DFT results

amorphous InGaZnO4, 12 non-hydroxyl O atoms (those within 4 Å of the defect) at interstitial H (charge +1; as a hydroxyl; nearest metals Ga at 2.5 Å, Zn at 2.5 Å, Zn at 2.7 Å, Ga at 2.7 Å and Ga at 2.8 Å) by r2SCAN (remark: not checked against measurements; a learned potential made the glass; includes a lasting rearrangement of the glass; without the cell's charged background, about 0.2 eV higher per unit of positive charge) → mean initial-state O 1s binding-energy shift (relative to the same atoms without the defect) 0.15 eV
amorphous-phase Ga2O3, 12 O atoms (those within 4 Å of the defect) at an O vacancy (charge 0; the missing O was bonded to 3 Ga; nearest metals Ga at 1.2 Å, Ga at 1.9 Å, Ga at 2.5 Å, Ga at 3.3 Å and Ga at 3.4 Å) by r2SCAN (remark: not checked against measurements; a learned potential made the glass; includes a lasting rearrangement of the glass) → mean initial-state O 1s binding-energy shift (relative to the same atoms without the defect) 0.15 eV